First-principles data

At the PBEsol level, GaAl₂As₃ in #44 (at 1 GPa) shows a V/N of 22.7 Å3/atom.
According to vdW-DF, NiPtAu8 in P4/m has a V/N of 17.9 Å3/atom.
At the WC level, Ba₃LaO₄ in #12 (-4.5% biaxial strain in the (001) plane) shows a V/N of 18.4 Å3/atom.
According to PET-OMAD-S (machine-learned potential), AgCuSc₂Se₄ in #121 (+0.75% uniaxial strain along [001]) has a V/N of 25.0 Å3/atom.
At the PBEsol level, Ta₃Nb₄ in #139 (-0.8% biaxial strain in the (001) plane) shows a V/N of 17.5 Å3/atom.
At the HSE06 level, TiTa₂W in #71 shows a V/N of 17.2 Å3/atom.
According to SG4, Sc₂GeTe in #194 has a V/N of 22.4 Å3/atom.
At the HSEsol level, PdNi₂Ga in #123 (+0.8% biaxial strain in the (110) plane) shows a V/N of 12.6 Å3/atom.
According to r2SCAN, CaCoSn in #129 has a V/N of 23.2 Å3/atom.
At the PET-OMat-S (machine-learned potential) level, Hf₃Ru₂Cu in #123 shows a V/N of 17.0 Å3/atom.
At the r2SCAN level, RbLiCl₂ in #129 (+0.8% uniaxial strain along [001]) shows a V/N of 26.2 Å3/atom.
According to r2SCAN, Mn₂FeIn in #216 (remark: not the ground state; doubtful) has a V/N of 15.7 Å3/atom.
According to PBEsol, YZrCu₂Al₂ in #187 has a V/N of 18.0 Å3/atom.
At the PBEsol level, ScCuSi in P-62m shows a V/N of 15.1 Å3/atom.
At the BLYP+D3(BJ) level, CuHg₂GaSe₄ in #121 shows a V/N of 25.9 Å3/atom.
At the MACE-MPA-0 (machine-learned potential) level, SrZrSO₆ in #149 shows a V/N of 13.5 Å3/atom.